r2SCAN predicts that Br_Se (next to 1 Cu and 2 Sb) in triclinic BaCu₂Sb₂Se₆ (space group P1̄) (sublattice concentration 1/18) has a cell length a of 6.082 Å, a unit-cell edge length b of 7.575 Å, a lattice parameter c of 8.809 Å, an avg. dopant–NN distance (3 neighbors) of 2.885 Å and a relative change in mean atomic volume of -1.013 %.
PBEsol gives Ca3TaN3 (space group Cmcm) a lowest zone-center optical phonon frequency (negative if imaginary) of 36.91 cm-1.
HSE06 predicts that a tetragonal EuCoGe₃(100) slab (space group I4mm) (6.4 Å thick layer) has a maximum atom-resolved spin moment of 6.931 Bohr magnetons.
PBEsol gives the (010) surface of CaMgAuIn (space group Cmc21) (10.4 Å film) a surface energy of 0.78 J m-2.
r2SCAN+SOC predicts that a rhombohedral HgZn₄SeTe₄(112̄0) slab (space group R3m) (6.4 Å thick layer) (remark: doubtful: it includes the strain energy of another functional's geometry) has a surface energy of 0.27 J m-2.
PBEsol gives Zr_Ta (site 2 of 3) in tetragonal TiTa₃Mo₄ (space group P4/mmm) (sublattice concentration 1/12) a substitution energy E_sub of 0.67 eV.
r2SCAN predicts that a monoclinic SrTeF₆(010) slab (space group C2/m) (9.5 Å thick layer) has a surface energy of 0.42 J m-2.
HSE06 predicts that Ru substituting for Ir in TiIr2Al (space group I4/mmm) (1 in 16) has a substitution energy E_sub of 0.16 eV.
PBEsol gives an orthorhombic Zr₂CoSi(010) slab (space group Pmc2₁) (15.9 Å thick layer) a work function of 3.85 eV.
optB88-vdW gives neutral Sb_Se (site 1 of 4) in a sheet of InSb₅Se₄Te₅ (30-atom supercell, elemental reference states) (remark: doubtful: it includes the strain energy of another functional's geometry) a defect formation energy of 0.98 eV.
HSE12s predicts that Ir4Cd3Si (space group Fmmm) has a volume per atom of 15.4 Å3/atom.
optB88-vdW predicts that monoclinic TeS (space group C2) has a volume per atom of 28.7 Å3/atom.
r2SCAN+D3(BJ)-ATM gives Sb_Se in orthorhombic MgCd₃S₂Se₂ (space group Amm2) (sublattice concentration 1/8) (remark: doubtful) a net magnetic moment of the simulation cell (spin only) of 0.333 Bohr magnetons and a maximum atom-resolved spin moment of 0.097 Bohr magnetons.
LDA predicts that an orthorhombic U₂TlSe₆(100) slab (space group Immm) (7.8 Å thick layer) (remark: doubtful: it includes the strain energy of another functional's geometry) has a surface energy of 0.98 J m-2.
HSE06 predicts that an orthorhombic Pd₈AuIn₂(001) slab (space group Immm) (12.0 Å thick layer) has a calculated E_g of 0.00 eV.
r2SCAN+rVV10 gives neutral v_Al in orthorhombic Al₂SnO₅ (space group Cmcm) (supercell of 48 atoms) (remark: doubtful) a net magnetic moment of the simulation cell (spin only) of 3 Bohr magnetons and a maximum atom-resolved spin moment of 0.733 Bohr magnetons.
RS-DDH predicts that Mg_Ag in rhombohedral Ag₃VS₃Se (space group R3m) (sublattice concentration 1/12) has a calculated largest E_g near the Fermi energy of 1.772 eV, a calculated gap between the highest occupied and lowest unoccupied levels of 1.772 eV, a net magnetic moment of the simulation cell (spin only) of 1 Bohr magnetons and a maximum atom-resolved spin moment of 0.985 Bohr magnetons.
LDA predicts that tetragonal SrCa₂NSb (space group P4/mmm) has a volume per atom of 23.1 Å3/atom.
PBEsol predicts that a neutral Ti vacancy (site 2 of 3) in Ti5Mn4Co (space group P4/mmm) (40-atom cell, from the pure elements) has a defect formation energy of 4.52 eV.
PBEsol predicts that hexagonal Ba₂Ga₃Si (space group P6̄m2) has a D(E) averaged from about 0.4 eV below to about 0.4 eV above E_F of 0.593 states/eV per atom.
PBEsol predicts that an orthorhombic Ti₅C₄O(010) slab (space group Immm) (8.5 Å thick layer) has a D(E) averaged from about 0.2 eV below to about 0.2 eV above E_F of 0.225 states/eV per atom.
r2SCAN+D3(BJ)-ATM+SOC gives Hg_In in tetragonal In₄AlAs₅ (space group I4̄) (sublattice concentration 1/16) (remark: doubtful: it includes the strain energy of another functional's geometry) a substitution energy E_sub of 1.46 eV.
PBEsol predicts that neutral Ca_La in cubic CaLaPt₄ (space group F4̄3m) (24-atom supercell, elemental reference states) has a defect formation energy of 0.62 eV.
PBEsol gives trigonal In₄Ga₃BSb₈ (space group P3m1) a calculated E_g of 0.00 eV.